First-principles data

With r2SCAN+rVV10//rev-vdW-DF2, we obtain for Al(CH3)2 adsorbed on Al-terminated Al3Ta(110) precovered with 5.7 I per nm² (1.4 nm² cell) (remark: the same calculation in rev-vdW-DF2 missed its lab check on clean surfaces; an adsorbed state may be short-lived; it binds differently on the clean surface) a coverage-induced change in adsorption energy from the clean surface (positive if weaker) of -0.29 eV.
Calculations on chd adsorbed on Ru(0001) precovered with 1.3 PhEt per nm² (1.59 nm² cell, PhEt: ethylbenzene, chd: 1,3-cyclohexadiene) with optB88-vdW//rev-vdW-DF2 (remark: the same calculation in rev-vdW-DF2 missed its lab check on clean surfaces; the clean surface's cell may differ in width) yield a coverage-induced change in adsorption energy from the clean surface (positive if weaker) of 0.37 eV.